First-principles data

*Hf(NH)Cl → *Hf(NH) + *Cl on the Hf/N-terminated HfN(100) facet
functional: optB88-vdW//rev-vdW-DF2
remark: this method puts whole depositions too far uphill; the program warned about an electronic state
reaction energy with each species adsorbed separately: 0.81 eV

orthorhombic nickel monosilicide in Pnma, randomly distributed Ge_Si substitutional defects, 3.1 defects per 100 lattice sites, i.e. 6% of the Si sublattice, static lattice, directionally averaged
functional: r²SCAN + Kubo-Greenwood on PBEsol geometries
remark: not checked against measurements; the extrapolation to zero broadening is over 20% unsure; unreliable and perhaps mostly an artifact, as the method gives even the perfect crystal a sizable resistivity
ρ_res: 2.2 μΩ-cm
residual resistivity per unit defect concentration: 0.70 μΩ cm per % of sites

gaseous LuOCl, name: chlorooxolutetium
functional: ωB97X-D3(BJ)
Hirshfeld charge of the lutetium atom: 0.97 e
Hirshfeld charge of the oxygen atom: -0.63 e
Hirshfeld charge of the chlorine atom: -0.34 e

gaseous ZrCpF, name: (cyclopentadienyl)fluorozirconium
functional: PBE0-D3(BJ)//ωB97X-D3(BJ)
remark: the singlet is spin-contaminated, so the true gap is probably about twice this
E(singlet) − E(triplet): 0.15 eV

O interstitial in 4:1:1 (In:Ga:Zn) amorphous In-Ga-Zn oxide, at a site where it rests at charge 0 as a peroxide ion, with O bonded to In at 2.12 Å, Ga at 2.18 Å, and O bonded to Zn at 1.97 Å, In at 2.12 Å
functional: r2SCAN meta-GGA
remark: a learned potential made the glass; not checked against measurements, and a related check on crystals missed; one site in one model; includes a lasting rearrangement of the glass
charge-state transition level (2-/0) referenced to the VBM: 0.20 eV

the gas-phase dissociative electron attachment e⁻ + SeBr(NH2) → SeBr + NH2⁻
functional: CCSD(T)//ωB97X-D3(BJ)
remark: not checked against measurements
thermochemical threshold at 0 K: 1.79 eV

gas-phase reaction MgCp(OMe) → MgCp + OMe
functional: a collision-limit estimate on PBE0-D3(BJ)
remark: not checked against measurements
log10(k∞,max/s⁻¹) at 200 °C: -22.3
log10(k∞,max/s⁻¹) at 300 °C: -15.1
log10(k∞,max/s⁻¹) at 400 °C: -10.1

Ir/Ir(2 ML)/Ru(0001) (single adatom, pseudomorphic film)
functional: DFT (PBEsol)
remark: not checked against measurements; the added element's arrangement is assumed
E_a for hopping along the fast-diffusion direction: 0.457 eV

a-InGaO (In:Ga = 1:1), O atom (bonded to 3 In and 1 Ga; 3.26 Å from the defect) at an O vacancy holding one H (charge -1; as H on metal; the missing O was bonded to 1 In and 2 Ga; nearest metals Ga at 1.9 Å, Ga at 2.1 Å, In at 2.2 Å, In at 3.5 Å and Ga at 3.7 Å)
functional: LAK on r²SCAN geometries
remark: such values missed their lab check; a learned potential made the glass; metals trap two of the electrons, and in HSE06 such forms are almost never as stable as charge +1
NQCC C_Q for ¹⁷O: -1.61 MHz

SiGe (F-43m) with Tl on 3.12% of the Si sites (7.3×10²⁰ cm⁻³), ordered alloy, periodic array of neutral dopants, at the undoped r2SCAN lattice, no spin-orbit coupling
functional: r2SCAN meta-GGA
remark: the same calculation in HSE06 missed its lab check
optical effective mass of the undoped host at the same hole concentration in the rigid-band approximation: 0.317 m_e
bare plasma energy for the same number of holes in the rigid bands of the undoped host: 1.78 eV

gas-phase dissociative electron attachment e⁻ + Mo(EtCp)2H → Mo(EtCp)2 + H⁻
functional: B2GP-PLYP-D3(BJ)//ωB97X-D3(BJ)
remark: not checked against measurements
thermochemical threshold at 0 K: 2.21 eV

amorphous Si3N4 with 4.3 NH2 and 4.3 NH per nm², reaction N-H* + MoCl5 → N-MoCl4* + HCl at a full inhibitor layer of pinacolborane (bound by HBpin + H* → BC6H12O2* + H2; 1.7 per nm²), less one molecule per cell,, 1.16 nm² cell, gas at 10 Pa
functional: transition-state theory on HSE06-D3(BJ)//r²SCAN+rVV10
remark: not checked against measurements; its edge-sharing tetrahedra may be unusually reactive; one patch of a glass that a learned potential made; the slab has a lower form; with estimated vibrations
Arrhenius activation energy E_a with the adsorbed state as initial state, T = 400 °C: 0.44 eV
common logarithm of the forward reaction rate coefficient (per second, from the adsorbed state) at 400 °C: 9.9
log10 k_r (reverse reaction, k_r in s⁻¹) at 400 °C: 9.2
log10 of the probability of reaction per gas-surface collision at 400 °C: 0.0